chalcopyrite AgAlS2, neutral V_Al defect, 40-atom host supercell, chemical potentials taken from the elemental phases by r2SCAN → formation energy 6.43 eV
ScCuAgAl3 [P63/mmc] by PET-OMAD-S (machine-learned potential) → Debye temperature from elastic constants 449.4 K
monoclinic Ag1 Br1 Cl1 [Cm], 2D form, 3L by HSE06+D3(BJ) → calculated energy gap 0.00 eV
W3Ru [Pm-3n], Nb substituting for W, 1 in 24 by HSE06 → DOS within ~0.4 eV of EF 0.760 states/eV per atom
hexagonal Al2 Pt3 Sc1 [P63/mmc], (10-10) surface, 3.7 Å slab by LDA → workfunction 4.43 eV
trigonal Co7 Ti5 [P-3m1] by PBEsol → elastic stiffness constant C13 145.7 GPa, elastic stiffness constant C33 344.2 GPa, elastic stiffness constant C44 57.06 GPa, maximum local spin moment 0.850 μ_B, Poisson's ratio (Voigt–Reuss–Hill average) 0.321, isotropic aggregate VP 6.560 km/s
VHf2NbC4 [C2/m] by GAM (remark: doubtful: it includes the strain energy of another functional's geometry) → enthalpy of formation -0.10 eV/atom
monoclinic Ca2 La1 O6 Sb1 [P21/c], (001) surface, 16.5 Å slab by PBEsol (remark: doubtful: the cells may differ in a second way, such as a distortion that only some of them made, so their differences needn't come from the stated change) → γ_surf 1.26 J/m2
monoclinic Mo1 Ta1 W4 [P21/m], Sc_Ta defect, 1 out of 4 by PBEsol → DOS within ~0.4 eV of EF 0.456 states/eV per atom
tetragonal In3 Mg1 Sr1 [I-4m2], (100) surface, 7.0 Å slab by r2SCAN → γ_surf 0.79 J/m2
orthorhombic Ag1 Ca6 Pd5 [Cmmm], (010) surface, 7.4 Å slab by r2SCAN+SOC (remark: doubtful) → DOS within ~0.2 eV of EF 0.311 states/eV per atom
CaZrFe4Si4 [P4/mmm] by HSE06 (remark: doubtful) → maximum local spin moment 1.300 μ_B
Ca3Pd2 [R-3] by PBEsol → DOS within ~0.4 eV of EF 0.425 states/eV per atom
trigonal C2 Hf3 N4 Zr3 [P3m1], O_C defect (next to 6 Zr), 1 out of 6 by SevenNet-0 (machine-learned potential) → ΔE_sub -3.17 eV
orthorhombic Cu3 O6 V1 [Cmc21], (100) surface, 7.9 Å slab by r2SCAN → maximum local spin moment 0.679 μ_B
Ba2SrReO6 [C2/m] by r2SCAN → volume per atom 15.7 A^3/atom
tetragonal Co3 Rh1 [P4/mmm], (110) surface, 5.4 Å slab by LDA → workfunction 4.90 eV
orthorhombic Cd1 Hg1 Te2 [Pnma], (100) surface, 11.6 Å slab by PBEsol → electron affinity χ 4.29 eV
tetragonal Al2 Au1 Ba1 Ge1 [I4mm], (100) surface, 13.3 Å slab by SOGGA → DOS within ~0.2 eV of EF 0.448 states/eV per atom
monoclinic As1 S2 Sc3 [C2/m] by PBEsol → volume per atom 18.0 A^3/atom
Ca4SnP [P4/mmm] by PBEsol → enthalpy of formation -0.77 eV/atom
tetragonal Ge1 La1 Mn1 [P4/nmm], neutral V_Ge defect, 24-atom host supercell by PBEsol+DMFT → max. long-lived d moment (PM state) 2.908 μ_B, largest instantaneous d-shell magnetic moment 3.228 μ_B
orthorhombic Ca2 O3 S1 Sr2 [Imm2] by r2SCAN → CBM effective mass 0.51 mₑ
LaBr3, (0001) film, about 11 Å thick, with Cl for the outermost Br by PBEsol → mean nearest-neighbour (NN) spacing 2.917 Å, height difference Δz between the highest and lowest atoms 9.058 Å, shortest interatomic distance between a substituted site and the remainder of the film 2.778 Å